| Formula | System | Method | Remark | Transition level above valence band of amorphous In2O3 (+6/+5) [eV] | Transition level above valence band of amorphous In2O3 (+5/+4) [eV] |
|---|---|---|---|---|---|
| O vacancy with 2 N in place of 2 O beside it near the interface of amorphous HfO2 on amorphous In2O3 | 6.5 Å deep in a-In2O3, measured from interface 1 | DFT-r2SCAN | one site in one model; one charge is only metastable; the glass itself may hold the carrier; involves a charge at which two N have bonded as N2 or its anion; the defect moves or rebonds away from this site; includes a wider rearrangement of the stack; the same calculation in HSE06 missed its lab check | 1.56 | 1.43 |